Simulation summary

Q: What does RPBE//rev-vdW-DF2 give for Al(CH3)2Cl adsorbed on Mo(111) (remark: the same calculation in rev-vdW-DF2 missed its lab check on binding energies)?
A: The harmonic-oscillator adsorption free energy at 10 Pa, 200 °C is -0.69 eV, the harmonic-oscillator adsorption free energy at 10 Pa, 300 °C is -0.39 eV and the harmonic-oscillator adsorption free energy at 10 Pa, 400 °C is -0.10 eV.